We ran rev-vdW-DF2 on the reaction CH2CNCH* + O* → CHCNCH* + OH* on Ir(111) and found that its d(C–H) at the transition state for the bond being cleaved is 1.36 angstrom, its H-O bond length in the transition state (forming bond) is 1.28 angstrom, its magnitude of the TS imaginary frequency with the slab atoms held fixed is 1464 1/cm, its net atomic Bader charges summed over the adsorbate in the transition state is -0.88 e and its ZPE correction to Ea,fwd is -0.14 eV.
We ran rev-vdW-DF2 on CH3C(CH)CH2* dissociation to CH3C(CH)CH* + H* at the (110) surface of molybdenum and found that its d(C–H) at the transition state for the bond being cleaved is 1.54 angstrom, its magnitude of the TS imaginary frequency with the slab atoms held fixed is 1070 1/cm, its net atomic Bader charges summed over the adsorbate in the transition state is -1.25 e and its ZPE correction to Ea,fwd is -0.14 eV.
We ran rev-vdW-DF2 on the step from cyclo[C(O)CH2CHCHCHCHCHCH]* and O* (initial state) to cyclo[C(O)CHCHCHCHCHCHCH]* and OH* (final state) on the Cu(111) facet and found that its d(C–H) at the transition state for the bond being cleaved is 1.27 angstrom, its H-O bond length in the transition state (forming bond) is 1.35 angstrom, its magnitude of the TS imaginary frequency with the slab atoms held fixed is 954 1/cm, its net atomic Bader charges summed over the adsorbate in the transition state is -1.49 e and its ZPE correction to Ea,fwd is -0.13 eV.
We ran rev-vdW-DF2 on CH3CHCH2* → CH2CHCH2* + H* on Rh(111) precovered with 4.0 CH3C/nm² (1.01 nm² cell) and found that its d(C–H) at the transition state for the bond being cleaved is 1.34 angstrom, its magnitude of the TS imaginary frequency with the slab atoms held fixed is 477 1/cm, its net atomic Bader charges summed over the adsorbate in the transition state is -0.09 e and its ZPE correction to Ea,fwd is -0.15 eV.
When the reaction Ru(C2H5)Cl(CO)3* → Ru(C2H4)Cl(CO)3* + H* on Al-terminated RuAl(100) is calculated with rev-vdW-DF2, the d(C–H) at the transition state for the bond being cleaved is 1.58 angstrom, the magnitude of the TS imaginary frequency with the slab atoms held fixed is 1405 1/cm, the net atomic Bader charges summed over the adsorbate in the transition state is -2.35 e and the ZPE correction to Ea,fwd is -0.20 eV.
When CH3C(C)C* dissociation to CH2C(C)C* + H* at the (10-15) surface of ruthenium is calculated with rev-vdW-DF2, the d(C–H) at the transition state for the bond being cleaved is 1.48 angstrom, the magnitude of the TS imaginary frequency with the slab atoms held fixed is 771 1/cm, the net atomic Bader charges summed over the adsorbate in the transition state is -1.10 e and the ZPE correction to Ea,fwd is -0.16 eV.
We ran rev-vdW-DF2 on CHOH* ⟶ COH* + H* at the Si-terminated (011) facet of PtSi (lattice constants b < a < c) and found that its d(C–H) at the transition state for the bond being cleaved is 1.77 angstrom, its magnitude of the TS imaginary frequency with the slab atoms held fixed is 984 1/cm, its net atomic Bader charges summed over the adsorbate in the transition state is -0.96 e and its ZPE correction to Ea,fwd is -0.17 eV.
We ran rev-vdW-DF2 on cleavage of hydrogen from surface-bound N(CH3)2, with CH3NCH2 and H both staying adsorbed, on NbSi2(10-12) terminated by silicon and found that its d(C–H) at the transition state for the bond being cleaved is 1.50 angstrom, its magnitude of the TS imaginary frequency with the slab atoms held fixed is 1032 1/cm, its net atomic Bader charges summed over the adsorbate in the transition state is -0.88 e and its ZPE correction to Ea,fwd is -0.17 eV.
When cleavage of hydrogen from surface-bound CH3C(CH3)NCHC, with CH3C(CH2)NCHC and H both staying adsorbed, on NiSi2(111) terminated by silicon is calculated with rev-vdW-DF2, the d(C–H) at the transition state for the bond being cleaved is 1.61 angstrom, the magnitude of the TS imaginary frequency with the slab atoms held fixed is 878 1/cm, the net atomic Bader charges summed over the adsorbate in the transition state is -1.77 e and the ZPE correction to Ea,fwd is -0.15 eV.
When the reaction WCp2* → W(cyclo[CCHCHCHCH])(Cp)* + H* on W(110) is calculated with rev-vdW-DF2, the d(C–H) at the transition state for the bond being cleaved is 1.53 angstrom, the magnitude of the TS imaginary frequency with the slab atoms held fixed is 1025 1/cm, the net atomic Bader charges summed over the adsorbate in the transition state is -1.53 e and the ZPE correction to Ea,fwd is -0.16 eV.
We ran rev-vdW-DF2 on the reaction CHOH* → COH* + H* on Ni-terminated δ-Ni2Si(100) (axes b < a < c) and found that its d(C–H) at the transition state for the bond being cleaved is 1.64 angstrom, its magnitude of the TS imaginary frequency with the slab atoms held fixed is 584 1/cm, its net atomic Bader charges summed over the adsorbate in the transition state is -0.20 e and its ZPE correction to Ea,fwd is -0.14 eV.
When the reaction Ti(CH3CH(CH3)O)4* → Ti(CH3CH(CH3)O)3(CH3C(CH3)O)* + H* on N/Ti-terminated TiN(100) is calculated with rev-vdW-DF2 (remark: the barrier may be too low, as DFT didn't follow the whole path), the d(C–H) at the transition state for the bond being cleaved is 2.13 angstrom, the magnitude of the TS imaginary frequency with the slab atoms held fixed is 155 1/cm, the net atomic Bader charges summed over the adsorbate in the transition state is -0.78 e and the ZPE correction to Ea,fwd is -0.14 eV.